Q: What does r2SCAN+rVV10 give for clean NiAl(110) with adsorbed CF2 (molecular adsorption, coverage 1.08 nm⁻²) (remark: at best metastable, as a reacted form is lower in r2SCAN+rVV10)?
A: The deformation energy of the surface is 0.27 eV, the adsorbate preparation energy is 0.01 eV, the interaction energy of the strained adsorbate and surface in the distortion/interaction analysis is -2.16 eV, the change in nonlocal dispersion energy on adsorption is -0.17 eV, the zero-point vibrational energy difference upon adsorption is 0.07 eV and the largest harmonic wavenumber of the adsorbed species is 1174 cm^-1.

Q: What does r2SCAN-D4//PBE0-D3(BJ) give for the gas-phase reaction In(SiMe3)3 → In(SiMe3)2 + SiMe3 (remark: not checked against measurements)?
A: The bond dissociation enthalpy at 298 K is 228.6 kJ mol⁻¹.

Q: What does CCSD(T)//ωB97X-D3(BJ) give for the gas-phase abstraction GeH4 + H → GeH3 + H2 (remark: the same calculation in ωB97M-V missed its lab check on activation energies; its basis overbinds saddles with such heavy atoms, so the barrier is probably too low)?
A: The enthalpic barrier at 298 K from infinitely separated reactants along the doublet reaction path is 9.1 kJ mol⁻¹.

Task: estimate the transition-state theory on r2SCAN+rVV10 result for bis(cyclopentadienyl)ruthenium adsorbed on a full inhibitor layer of (dimethylamino)trimethylsilane (bound by SiMe3(NMe2) → SiC5H14N* + ½ H2; 1.9 per nm²), less one molecule per cell, on bare ruthenium(0001) (surface cell area 1.57 nm²) (remark: not checked against measurements; with estimated vibrations).
Answer: Arrhenius E_a for molecular desorption at 250 °C 1.13 eV, log10 of the pre-exponential for desorption of the adsorbed molecule without reaction, in s⁻¹, at 250 °C 17.3, log10 of the rate coefficient for molecular desorption in s⁻¹ at 150 °C 3.9, log10 of the rate coefficient for molecular desorption in s⁻¹ at 250 °C 6.5 and log10 of the rate coefficient for molecular desorption in s⁻¹ at 350 °C 8.2

Q: What does PBEsol ΔSCF on r2SCAN+rVV10 geometries give for an N atom (in C3H9HfNO; bonded to 2 C and Hf) of the adsorbed product of the step (O)2Hf(NEtMe)2* + H2O → (O)2Hf(NEtMe)(OH)* + HNEtMe (earlier: Hf(NEtMe)4 binds at O-H and loses NEtMe as HNEtMe, then the grafted group loses NEtMe as HNEtMe to another O-H) on am-SiO2 with a surface OH concentration of 4.1 per nm² (θ = 0.69 nm⁻²) (remark: its lab check passed, but had no case like this; one small patch, and a learned potential made the glass; the surface is metastable, as it has a lower form; the product may have lower forms)?
A: The E_B(N 1s) (adsorbate-free surface E_vac = 0, calibrated to one experimental line) is 403.53 eV.

Q: What does r2SCAN+rVV10 give for a free-standing (11-20) film of 14 cation layers cut from wurtzite (P63mc) ZnO (bare) (remark: this method missed its lab check)?
A: The cation layer 1–2 spacing change vs. bulk (layer 1 at surface, avg. of both sides) is -17.3 %, the cation layer 2–3 spacing change vs. bulk (layer 1 at surface, avg. of both sides) is 4.3 %, the cation layer 3–4 spacing change vs. bulk (layer 1 at surface, avg. of both sides) is -1.9 %, the cation layer 4–5 spacing change vs. bulk (layer 1 at surface, avg. of both sides) is 0.6 %, the cation layer 5–6 spacing change vs. bulk (layer 1 at surface, avg. of both sides) is -0.5 % and the cation layer 6–7 spacing change vs. bulk (layer 1 at surface, avg. of both sides) is 0.1 %.

Q: What does r2SCAN meta-GGA give for the H-H pair (H_i–H_i) in 2H-WSe2 (2H polytype, at the measured lattice, charge 0, Ci but nearly C2h symmetry, local vibrational mode: the 2nd highest of 5, mainly a rattling of the whole H2 molecule)?
A: The wave number within the harmonic approximation is 696 cm^-1 and the harmonic LVM frequency ω after D substitution of both H atoms in the defect is 497 cm^-1.

Task: estimate the rev-vdW-DF2 result for N2 adsorbed on Rh(111) precovered with 4.0 NH per nm² (1.01 nm² cell).
Answer: net Bader charge of the adsorbate -0.22 e, ΔΦ_ads 0.17 eV and highest-frequency harmonic mode of the adsorbate 2134 cm^-1

Q: What does rev-vdW-DF2 give for SiCl3 adsorbed on the (111) facet of NiSi2 with Si as the terminating layer?
A: The net Bader charge of the adsorbate is -0.26 e, the adsorbate-induced work function change, one adsorbate per 1.15 nm² is 0.30 eV and the highest-frequency harmonic mode of the adsorbate is 535 cm^-1.

Q: What does HISS give for Si dangling bond back-bonded to one Ge, one O and one Si near the interface of HfO2/SiO2 on Si0.5Ge0.5(001) pseudomorphically strained to Si (Si0.5Ge0.5 side, 0.6 Å from interface 1, i.e. the upper (001) face of Si0.5Ge0.5 meeting SiO2) (remark: one site in one model; the same calculation in HSE06 failed its lab check on Si and SiC)?
A: The effective electron correlation energy, U_eff, of the defect in charge state 0 is 1.08 eV.

Q: What does optB88-vdW//rev-vdW-DF2 give for an adlayer of tmm on Al/Ru-terminated RuAl(110) (1.01 nm² cell, tmm: trimethylenemethane) (remark: not checked against measurements)?
A: The adsorbate formation energy averaged over the layer, 1.0 nm⁻², with chemical potentials set by CH4(g) and H2(g) is 2.81 eV, the adsorbate formation energy averaged over the layer, 2.0 nm⁻², with chemical potentials set by CH4(g) and H2(g) is 2.87 eV, the adsorbate formation energy averaged over the layer, 3.0 nm⁻², with chemical potentials set by CH4(g) and H2(g) is 3.00 eV and the adsorbate formation energy averaged over the layer, 3.9 nm⁻², with chemical potentials set by CH4(g) and H2(g) is 3.36 eV.

Q: What does HSE06 hybrid DFT give for interstitial H at the interfaces of SiO2 on both polar surfaces of GaN (3.9 Å into the amorphous SiO2 from interface 2, the N face, (000-1), of GaN against SiO2, bonded to 1 O at charge +1, bonded to 1 Ga at charge -1, Fermi level at the VBM of GaN, against H2 molecules) (remark: one site in one model; probably a metastable form; not checked against measurements)?
A: The defect formation energy in charge state 0 is 2.28 eV and the defect formation energy in charge state -1 is 3.63 eV.